Task: estimate the HSE06 result for a Ta2MoCo9(0001) slab (space group P-3m1) (d_slab = 6.2 Å) (remark: doubtful: it includes the strain energy of another functional's geometry).
Answer: surface energy 1.29 J/m2

Task: estimate the HSE06 result for a neutral vacant Cd site (Vac(Cd)) in MgCd2SSe2 (space group Immm) (pure-element reservoirs, 30-atom supercell) (remark: doubtful: it includes the strain energy of another functional's geometry).
Answer: formation energy 3.40 eV

Task: estimate the GGA-PBEsol result for a neutral vacant Pd site (Va(Pd)) (site 2 of 5) in MgVPd14 (space group P4/mmm) (supercell size: 32 atoms).
Answer: density of states within about 0.4 eV of the Fermi level 1.169 states/eV per atom, net spin moment of the cell 0.000 μB and largest spin moment on one atom 0.000 μB

Task: estimate the MACE-MPA-0 (machine-learned potential) result for a neutral Sn vacancy (next to 1 Au and 1 Sn) in Sr3AuSn3 (space group P-1) (28-atom cell, from the pure elements).
Answer: formation energy 1.65 eV

Q: What does HSE06 give for manganese disilicide (space group I4/mmm)?
A: The computed band gap is 0.00 eV.

Task: estimate the DD-RSH-CAM result for a neutral N vacancy (site 1 of 5) in AlN (space group R3m) (70-atom cell).
Answer: computed widest gap near the Fermi level 3.282 eV, computed gap between filled and empty levels 1.647 eV, net spin moment of the cell 1 μB and largest spin moment on one atom 0.066 μB
Measurements on undoped AlN (phase not stated) find a band gap of 6.2 eV (298 K, second group's measurement, ±0.1 eV, optical absorption).

Task: estimate the SevenNet-0 (machine-learned potential) result for a neutral vacant F site (Vac(F)) (next to 1 Ca, 8 F, 2 La and 1 Na) in NaCaLaF6 (space group P3) (pure-element reservoirs, 27-atom supercell).
Answer: formation energy 5.82 eV

Q: What does r²SCAN give for HfZrGe2O8 (space group P-1)?
A: The mean distance from Hf to its 6 nearest neighbours is 2.070 Å.

Task: estimate the N12 result for a ZrNiAuAl(10-10) slab (space group P-3m1) (d_slab = 7.4 Å).
Answer: work function 3.71 eV

Q: What does HISS give for substitutional Zr on the Y site (Zr(Y)) (8-fold site) in Y3Pd2Ga (space group P4/mmm) (sublattice concentration 1/12)?
A: The density of states within about 0.4 eV of the Fermi level is 0.470 states/eV per atom.

Q: What does HISS+SOC give for a ThNiAl(10-10) slab (space group P-62m) (d_slab = 12.0 Å)?
A: The computed band gap is 0.00 eV.

Q: What does r²SCAN give for a neutral vacant Sb site (Vac(Sb)) (6-fold site) in Ba2HgSb2 (space group Cmc2_1) (pure-element reservoirs, 30-atom supercell) (remark: doubtful)?
A: The formation energy is 1.64 eV.

Task: estimate the r²SCAN result for a CaMg2AsSb(11-20) slab (space group P3m1) (d_slab = 11.2 Å).
Answer: computed smallest direct gap 1.431 eV

Task: estimate the r2SCAN+SOC result for the (11-20) surface of CsNdS2 (space group R-3m) (6.3 Å film).
Answer: ionization potential 3.75 eV

Task: estimate the HSE06 result for Ir4Cu (space group I4/m).
Answer: bulk modulus 338 GPa

Task: estimate the optB88-vdW result for a two-dimensional (2D) nanosheet of BiSbSTe2 (space group Cm) (1-layer slab).
Answer: computed band gap 1.07 eV

Task: estimate the r²SCAN result for Nb4VW3 (space group Cmmm).
Answer: density 12.26 g/cm³, mean distance to the nearest neighbour 2.762 Å, lattice constant a 9.008 Å, lattice constant b 9.138 Å, lattice constant c 3.205 Å and mean distance from V to its 8 nearest neighbours 2.767 Å

Task: estimate the PET-OMAD-S (machine-learned potential) result for SrCaScAgTe4 (space group P2/m).
Answer: elastic Debye temperature 213.2 K

Task: estimate the r²SCAN result for a SrZnOTe(11-20) slab (space group P6_3mc) (d_slab = 6.2 Å).
Answer: surface energy 0.52 J/m2

Task: estimate the optB88-vdW result for a neutral vacant Zr site (Vac(Zr)) in ScHf3Zr2 (space group P-62m) (supercell size: 48 atoms).
Answer: density of states within about 0.4 eV of the Fermi level 0.992 states/eV per atom

Q: What does HSE12 give for a Ca3Al2Si2(100) slab (space group Immm) (d_slab = 10.2 Å)?
A: The density of states within about 0.2 eV of the Fermi level is 0.501 states/eV per atom.

Q: What does OFR2 give for Pb3SnSeTe3 (space group Pmm2)?
A: The computed widest gap near the Fermi level is 0.418 eV and the computed gap between filled and empty levels is 0.418 eV.

Task: estimate the GGA-PBEsol result for Pd3Au2SnAs2 (space group Cm) (remark: doubtful: the cell and its end members may not have kept one structure).
Answer: energy of mixing from Au5SnAs2 and Pd5SnAs2 in the Immm structure -9.639 meV/atom

Q: What does r2SCAN+rVV10 give for tungsten dioxide (space group Fm-3m) (remark: doubtful: it includes the strain energy of another functional's geometry)?
A: The formation energy is -1.61 eV/atom.
Experimentally, WO2 (P21/c) has a formation enthalpy of -589.5 kJ/mol (298.15 K).